With HISS, we obtain for CoSnO2 (space group #194) a cell volume per atom of 12.0 Å^3/atom.
Calculations on TaVSi2P2 (space group #99) with GGA-PBEsol yield a cell volume per atom of 13.9 Å^3/atom.